r2SCAN+rVV10 gives the etch step (*Si)GeCl3 + Cl2(g) → *SiCl + GeCl4(g) (Cl2 breaking the last Ge-Si back bond) on Si(111) whose top-layer Si atoms each carry one H (1.15 nm² cell) a product-state length of the new Si-Cl bond of 2.09 angstrom.